Computed values

GGA-PBEsol gives Fe<sub>5</sub>CoNi<sub>2</sub>(010) in Cmm2, No. 35 (3.8 Å film) a magnetic moment of 2.08 μB per atom.

r2SCAN meta-GGA predicts that perovskite CaMnO<sub>3</sub> in Pnma, No. 62 (remark: not the ground state) has a magnetic moment of 0.60 μB per atom.

GGA-PBEsol gives the (001) surface of Mo4GaS8 in F-43m (14.5 Å film) a magnetic moment of 0.02 μB per atom.

GGA-PBEsol predicts that the (11-20) surface of CoAl in P-6m2 (4.1 Å film) has a magnetic moment of 0.39 μB per atom.

GGA-PBE gives FeCoB<sub>2</sub>(010) in Amm2, No. 38 (4.3 Å film) a magnetic moment of 0.55 μB per atom.

GGA-PBEsol predicts that a sheet of CoNiO4 in P2/m (3 layers) has a magnetic moment of 0.16 μB per atom.

GGA-PBEsol gives a (101) thin film of MnFe (about 8 Å thick ({111} on the underlying cubic axes), with Pd for the outermost Mn) (remark: doubtful: the cells may be in different spin or electronic states, so their differences needn't come from the stated change) a magnetic moment of 0.65 μB per atom.

r2SCAN meta-GGA gives bcc Ni a magnetic moment of 0.62 μB per atom. Measurements on Ni (bcc, Im-3m) find a saturation moment per atom of 0.52 μB (film under 3.5 nm thick on GaAs(001)).